Formula	Space group	System	lab value	Theory	Result
Sc4FePd3	#123	-	-	r²SCAN with spin–orbit coupling	orbital moments (spins along c, Fe) 0.054 μB; orbital moments (spins along a, Fe) 0.058 μB
cubic lithium iodide	-	-	zone-centre TO phonon = 141.6 cm⁻¹ (300 K)	revPBE	TO phonon at Γ 89.0 cm⁻¹
BaPt2Ga	#194	-	-	r2SCAN meta-GGA	field gradient Vzz (Pt) 23.0 ×10²¹ V/m²; field gradient's asymmetry (Pt) 0.00
NiPtAu2Sn6	P21/c	-	-	r2SCAN meta-GGA	field gradient Vzz (Au) 16.4 ×10²¹ V/m²; field gradient's asymmetry (Au) 0.74; quadrupole coupling size (Au) 217 MHz; highest NQR line (Au) 118 MHz
BaAgAuSe2	#67	-	-	r²SCAN+rVV10	field gradient Vzz (Au) -36.1 ×10²¹ V/m²; field gradient's asymmetry (Au) 0.64; quadrupole coupling size (Au) 478 MHz; highest NQR line (Au) 255 MHz
FrCr3Se3	#176	-	-	r2SCAN meta-GGA	mean field temperature 890 K; fastest magnon speed 66 km/s
Pb4HgSe5	I4/mmm	-	-	r²SCAN+rVV10	field gradient Vzz (Hg) -14.8 ×10²¹ V/m²; field gradient's asymmetry (Hg) 0.00; quadrupole coupling size (Hg) 139 MHz; highest NQR line (Hg) 69.3 MHz
LaAg2Au2	I4/mmm	197Au Mössbauer spectrum	-	r2SCAN meta-GGA	quadrupole splitting (Au) -3.03 mm/s; field gradient Vzz (Au) -28.6 ×10²¹ V/m²; field gradient's asymmetry (Au) 0.00
monolayer PbI2 stacked on monolayer ZrNI	-	-	-	r²SCAN+rVV10	interface dipole 0.006 eV
Cs2CuAuBr2Cl4	#139	197Au Mössbauer spectrum	-	r²SCAN+rVV10	quadrupole splitting (Au) -0.03 mm/s; field gradient Vzz (Au) -0.33 ×10²¹ V/m²; field gradient's asymmetry (Au) 0.00
Sr5Zn3	#123	-	-	r2SCAN meta-GGA	states at Fermi level 0.64 per eV per atom; unenhanced Sommerfeld coefficient 12.00 mJ/(mol K²)
thenardite (Na2SO4)	Fddd	at 300 K	-	r2SCAN meta-GGA	frequency below which heat is carried in 100 nm grains (50%) 77 cm-1; frequency below which heat is carried in 100 nm grains (90%) 178 cm-1